Computed values

reaction CrO₂Br(g) + e⁻ → CrOBr⁺(g) + O⁻(g) + e⁻
functional: ωB97M-V//ωB97X-D3(BJ)
remark: not checked against measurements; unsure, as CCSD(T) disagrees; the double hybrid and the other functionals disagree; a ground state's spin is unsure
thermochemical threshold energy at 0 K: 11.89 eV

the reaction HI* → H* + I* on Mo(110) precovered with 6.2 I per nm², 1.12 nm² cell
functional: harmonic transition-state theory on RPBE//rev-vdW-DF2
remark: the reactant is unbound in this method, so this means little
log10 of the forward rate constant in s⁻¹ (200 °C): 12.2
log10 of the forward rate constant in s⁻¹ (300 °C): 12.4
log10 of the forward rate constant in s⁻¹ (400 °C): 12.5

α-cristobalite SiO₂(101) with 4.9 Q³ silanols/nm², W atom (in C10H24N3W; bonded to 3 N, and to O of the surface) of the adsorbed product of the step O-H* + W(NtBu)2(NMe2)2 → O-W(NtBu)2(NMe2)* + HNMe2, θ = 0.61 nm⁻²
functional: r2SCAN ΔSCF on r2SCAN+rVV10 geometries
remark: its lab check passed, but had no case like this; its calibration, in a metal, may not carry over; the product may have lower forms; less sure for a transition metal in a compound
core-level W 4f7/2 binding energy (from the vacuum level of the adsorbate-free surface, calibrated to one measured line): 39.04 eV

clean Si(111)-2×2 with adatoms, band of the symmetric B-H stretch of BH2 bonded to Si (one mode per cell) at the reacting site after the step BH3(g) → BH2* + H* (at an adatom and the nearest rest atom (bare Si and bare Si)), 1.5 nm² cell
functional: DFT (PBEsol)
remark: not checked against measurements; the product may have lower forms; rough, from few k-points
infrared intensity (per cell, summed over both in-plane directions): 95 km/mol

antiperovskite AlCY₃, after r2SCAN structural relaxation
functional: HSE06 + Boltzmann transport with a constant mean free path
remark: the same calculation in r2SCAN missed its lab check; its Fermi surface is small, so slight doping could change this greatly
apparent carrier density from the size of the mean Hall coefficient at 295 K: 0.0402 ×10²² cm⁻³
Hall mobility at 295 K per nm of mean free path: 7.36 cm²/(V s)

gas-phase dissociative ionization e⁻ + ZnMe(hmds) → ZnMe + hmds⁺ (rearranged) + 2 e⁻, hmds: bis(trimethylsilyl)amido
functional: r2SCAN-D4//ωB97X-D3(BJ)
remark: not checked against measurements
thermochemical threshold energy at 0 K: 9.65 eV

aqueous cleavage of the Si-N bond of Si(OSi(OH)3)(OH)2-NHSiH3 (a cluster model of nitride with silica on it) by acid hydrolysis with H3O⁺, 1 M etchant, 3 more waters treated explicitly, associative channel
functional: r2SCAN-D4/SMD//B3LYP-D4
remark: this method missed its lab check; the change with temperature is unreliable; ωB97M-V's Si-N barriers are far below those from measured etch rates
log10 of the Eyring rate per bond in s⁻¹ (80 °C, 1 mol/L of etchant): 5.9
log10 of the Eyring rate per bond in s⁻¹ (160 °C, 1 mol/L of etchant): 4.9

the gas-phase dissociation SiMe(NMe2)2⁻ → SiMe(NMe2) + NMe2⁻
functional: ωB97M-V//ωB97X-D3(BJ)
remark: not checked against measurements
dissociation energy at 0 K: 2.66 eV

reaction Al(CH3CH(CH2)CH3)(N(CH3)2)* → Al(CH3CH(CH2)CH3)* + N(CH3)2* on Al-terminated Al3Ti(110)
functional: rev-vdW-DF2
Al-N distance in the transition state (breaking bond): 3.15 Å
magnitude of the transition state's imaginary frequency (rigid slab): 117 cm-1
net Bader charge on the adsorbate in the transition state: -0.84 e
zero-point correction to the forward barrier: -0.03 eV

BF2 adsorbed on W(110)
functional: r2SCAN+rVV10//rev-vdW-DF2
remark: the same calculation in rev-vdW-DF2 missed its lab check
formation energy (against HF(g), BH3(g) and H2(g)): -3.69 eV

monoclinic HfO2 (P21/c), C on O's site next to Nb on Hf's site, charge +3, at a 3-fold site of O, C1 symmetry
functional: HSE06 at r2SCAN's lattice
remark: the structure may be metastable in r2SCAN
mean distance from C to 2 O neighbours (for the defect's C): 1.471 Å

O vacancy in the near-interface region of SiO₂ on polar-face GaN, a-SiO₂/GaN(0001) Ga-face, interface 1, 0.7 Å into the a-SiO₂, site bonded to 2 Ga and 1 Si
functional: HSE06 hybrid DFT
remark: one site in one model; a metastable level; this method missed its lab check
vertical level above valence band of GaN (charge +2 to +1): 3.24 eV
relaxation energy after the vertical transition (charge +2 to +1): 1.21 eV
vertical level above valence band of GaN (charge +1 to +2): 0.02 eV
relaxation energy after the vertical transition (charge +1 to +2): 2.00 eV
mass-weighted displacement ΔQ between the charge states (+2/+1): 6.5 amu^½ Å

Si₀.₅Ge₀.₅(100)-(2×1) with H-capped dimers (one H per dimer atom) and adsorbed CH₃F, undissociated, 0.82 molecules/nm²
functional: r2SCAN+rVV10
remark: not checked against measurements; one random arrangement of the alloy
adsorption energy (negative if bound): -0.25 eV

InGaZnO₄ (IGZO) (P2/m, #10), complex of a vacancy on the O sublattice and Zn-site Li, Ga and Zn ordered in rows, charge +1, on the O site with 1 Zn at 1.98 Å and 3 In at 2.15 to 2.17 Å, atom: O with 1 Ga at 1.89 Å, 1 Li at 1.91 Å, 1 Zn at 1.99 Å and 1 In at 2.37 Å, 1.9 Å from the defect
functional: r2SCAN ΔSCF
remark: such values missed their lab check
core-level O 1s binding-energy shift (relative to the same site in the perfect crystal): -0.22 eV
core-level O 1s binding-energy shift (relative to the mean over O's sites in the perfect crystal): -0.15 eV
initial-state part of the O 1s shift (relative to the same site in the perfect crystal): -0.06 eV
final-state (screening) part of the O 1s shift (relative to the same site in the perfect crystal): -0.16 eV

Si dangling bond bonded to two O atoms and one Si atom near the interface between SiO₂ and Si(110), 1.4 Å into the amorphous SiO2 from interface 1, total charge +1, reaction: Si-H + H on an anion → bare Si + H2
functional: r2SCAN meta-GGA
remark: one path at one site in one model; the same calculation in HSE06 missed its lab check
forward barrier: 0.33 eV
reverse barrier: 0.31 eV
reaction energy (final less initial state): 0.02 eV

a-InGaZnO (In:Ga:Zn = 1:3:6), Zn atom (bonded to 4 O at 1.94 to 2.11 Å), undefected host, quenched structure no. 4
functional: HSE06 on r2SCAN geometries
remark: such values missed their lab check; a learned potential made the glass
quadrupole coupling C_Q of ⁶⁷Zn: 22.4 MHz